Simulation summary

Task: estimate the DFT-r2SCAN result for a free-standing 0.78 nm thick (10-11) film of TaSi2 [P6222] (20 atomic layers, both faces Si-terminated and cut 0.67 Å above the next Si layer, 300 K, current along [1-210]) (remark: not checked against measurements).
Answer: width-normalised Sharvin conductance GSh/W 2.06 G₀/nm, ballistic conductance per unit cross-sectional area 0.205 ×10¹⁵ S/m², ballistic G/A as a fraction of the bulk value 0.550 and (σ/τ)/(σ/τ)_bulk at equal constant τ 0.235

Q: What does PBEsol + non-self-consistent spin-orbit coupling on rescaled r2SCAN geometries give for a free-standing 1.14 nm thick (001) film of TaP [I41md] (8 atomic layers, unlike faces with the top one Ta-terminated, with 9 F atoms/nm² adsorbed in an ordered layer on the top face, 300 K, current along the more conductive in-plane <100> axis) (remark: not checked against measurements)?
A: The width-normalised Sharvin conductance GSh/W is 7.04 G₀/nm, the ballistic conductance per unit cross-sectional area is 0.482 ×10¹⁵ S/m², the ballistic G/A as a fraction of the bulk value is 13.5 and the (σ/τ)/(σ/τ)_bulk at equal constant τ is 14.1.

Task: estimate the PBEsol + non-self-consistent spin-orbit coupling on rescaled r2SCAN geometries result for a suspended (100)-oriented film, 0.92 nm in thickness, of Mo3Si [Pm-3n] (7 atomic layers, both faces Mo/Si-terminated, 300 K, current along the less conductive in-plane <100> axis) (remark: not checked against measurements).
Answer: G_ball/W (ΔEF = -0.2 eV) 6.84 G₀/nm, G_ball/W (ΔEF = -0.1 eV) 7.97 G₀/nm, G_ball/W (ΔEF = +0.1 eV) 8.51 G₀/nm and G_ball/W (ΔEF = +0.2 eV) 8.28 G₀/nm

Q: What does PBEsol + non-self-consistent spin-orbit coupling on rescaled r2SCAN geometries give for a suspended (001)-oriented film, 1.23 nm in thickness, of PdSi [Pnma] (16 atomic layers, both faces Si-terminated and cut 0.73 Å above the next Pd layer, 300 K, current along [100]) (remark: not checked against measurements)?
A: The width-normalised Sharvin conductance GSh/W is 6.15 G₀/nm, the ballistic conductance per unit cross-sectional area is 0.390 ×10¹⁵ S/m², the ballistic G/A as a fraction of the bulk value is 0.649 and the (σ/τ)/(σ/τ)_bulk at equal constant τ is 0.391.